La₃IrSb (space group Pnma, no. 62) by r2SCAN+rVV10 -> minimum La–Ir interatomic distance 2.85 Å, minimum La–Sb interatomic distance 3.23 Å
Co21In2B6 (space group Fm-3m) by r²SCAN -> minimum Co–B interatomic distance 2.08 Å, closest Co–Co contact distance 2.36 Å, minimum Co–In interatomic distance 2.51 Å
Sr2Fe(CO3)F5 (space group P21/c) by r2SCAN+U -> minimum C–O interatomic distance 1.28 Å, minimum Fe–F interatomic distance 1.91 Å, minimum Sr–F interatomic distance 2.43 Å
GaHSe (space group Cm, no. 8) by r2SCAN+rVV10 -> closest H–H contact distance 0.74 Å, closest Ga–Ga contact distance 2.43 Å, minimum Ga–Se interatomic distance 2.46 Å
AgAu2Zn2 (space group C2/m) by r²SCAN -> closest Zn–Zn contact distance 2.67 Å, minimum Au–Zn interatomic distance 2.69 Å, minimum Ag–Zn interatomic distance 2.76 Å
Mg₃TiRh₄ (space group R3̄m, no. 166) by r²SCAN -> minimum Ti–Rh interatomic distance 2.57 Å, minimum Mg–Rh interatomic distance 2.63 Å
Sr₂NiCuP₂ (space group P6̄m2, no. 187) by r²SCAN -> minimum Cu–P interatomic distance 2.30 Å, minimum Ni–P interatomic distance 2.30 Å, minimum Sr–Ni interatomic distance 3.16 Å
YAu8In2 (space group C2/m) by r²SCAN -> closest Au–Au contact distance 2.76 Å, minimum Au–In interatomic distance 2.82 Å, minimum Y–Au interatomic distance 2.98 Å
K₇SrLu₂B₁₅O₃₀ (space group R32, no. 155) by r²SCAN -> minimum B–O interatomic distance 1.33 Å, minimum Lu–O interatomic distance 2.17 Å, minimum Sr–O interatomic distance 2.51 Å, minimum K–O interatomic distance 2.70 Å
Sc(BF₄)₃ (space group P6₃/m, no. 176) by r²SCAN -> minimum B–F interatomic distance 1.32 Å, minimum Sc–F interatomic distance 2.11 Å
CeMg₅Ru₂ (space group P4₂/ncm, no. 138) by r²SCAN -> minimum Ce–Ru interatomic distance 2.26 Å, minimum Mg–Ru interatomic distance 2.76 Å
CoPd4Zn5 (space group P4/mmm) by r²SCAN -> minimum Co–Zn interatomic distance 2.51 Å, minimum Pd–Zn interatomic distance 2.60 Å
Li₃PaSn₂S₆ (space group C2/m, no. 12) by r²SCAN -> minimum Li–S interatomic distance 2.64 Å, minimum Pa–S interatomic distance 2.65 Å, minimum Sn–S interatomic distance 2.87 Å
Ce₃Pd₂₀Si₆ (space group Fm3̄m, no. 225) by r²SCAN -> minimum Pd–Si interatomic distance 2.43 Å, minimum Ce–Pd interatomic distance 2.88 Å
C₈H₁₂F₆N₄O₆S₂Zn (space group P1̄, no. 2) by r2SCAN+rVV10 -> minimum C–H interatomic distance 1.08 Å, minimum C–N interatomic distance 1.16 Å, minimum C–F interatomic distance 1.33 Å, minimum O–S interatomic distance 1.44 Å, minimum Zn–N interatomic distance 1.98 Å
Mg₂RhIr (space group Cm, no. 8) by r²SCAN -> minimum Rh–Ir interatomic distance 2.63 Å, minimum Mg–Rh interatomic distance 2.67 Å, minimum Mg–Ir interatomic distance 2.69 Å
Sr₂Mn₂O₅ (space group Cmmm, no. 65) by r2SCAN+U -> minimum Mn–O interatomic distance 1.82 Å, minimum Sr–O interatomic distance 2.66 Å
Pd₃Te₄ (space group Fd3̄m, no. 227) by r2SCAN+rVV10 -> minimum Pd–Te interatomic distance 2.61 Å
Zn₂MnAl₃S₈ (space group R3̄m, no. 166) by r²SCAN -> minimum Zn–S interatomic distance 2.33 Å, minimum Al–S interatomic distance 2.41 Å, minimum Mn–S interatomic distance 2.45 Å
Rb₂CaHf₃O₈ (space group R3m, no. 160) by r²SCAN -> minimum Hf–O interatomic distance 2.09 Å, minimum Ca–O interatomic distance 2.22 Å, minimum Rb–O interatomic distance 2.73 Å
HfPd₆Cu₅ (space group Cmmm, no. 65) by r²SCAN -> minimum Pd–Cu interatomic distance 2.59 Å, minimum Hf–Pd interatomic distance 2.68 Å
Y₂Fe₂Al₂C (space group C2/m, no. 12) by r²SCAN -> minimum Fe–C interatomic distance 1.88 Å, minimum Y–C interatomic distance 2.49 Å, minimum Fe–Al interatomic distance 2.50 Å
HfMoCo₄ (space group F4̄3m, no. 216) by r²SCAN -> closest Co–Co contact distance 2.40 Å, minimum Hf–Co interatomic distance 2.82 Å, minimum Mo–Co interatomic distance 2.82 Å
CdBeSe₂ (space group Pmn2₁, no. 31) by r²SCAN -> minimum Be–Se interatomic distance 2.22 Å, minimum Cd–Se interatomic distance 2.62 Å